* Ti3NbGa2N2 (P3m1): RPA@r2SCAN formation energy -1.11 eV/atom
* SrAu4ZnIn (I-4m2): GAM formation energy -0.26 eV/atom